| Compound | Case | Theory | Remark | Result |
|---|---|---|---|---|
| amorphous HfO2 with 6.7 OH per 100 Å² of surface | bis(ethylcyclopentadienyl)ruthenium adsorbed on a full inhibitor layer of trimethoxy(propyl)silane (bound by Si(nPr)(OMe)3 + H* → SiC5H13O2* + CH4O; 2.5 per nm²), less one molecule per cell,, 1.19 nm² cell, gas at 10 Pa | transition-state theory on ωB97M-V//r²SCAN+rVV10 | not checked against measurements; one patch of a glass that a learned potential made; with estimated vibrations | log10 of the equilibrium fractional coverage by the intact molecule at 250 °C, ignoring reactions -4.1 |
| InGaZnO4 in the amorphous state | O atom (bonded to 1 In, 2 Ga and 1 Zn; 2.92 Å from the defect) at an O vacancy holding two H (charge 0; as two H on metals; the missing O was bonded to 1 In, 1 Ga and 1 Zn; nearest metals Ga at 1.9 Å, Zn at 2.3 Å, In at 2.5 Å, Ga at 2.8 Å and Ga at 3.1 Å) | HSE06 on r²SCAN geometries | such values missed their lab check; a learned potential made the glass; includes a lasting rearrangement of the glass; the sign means little, as η is near 1 | ¹⁷O quadrupole coupling constant (C_Q) 3.53 MHz |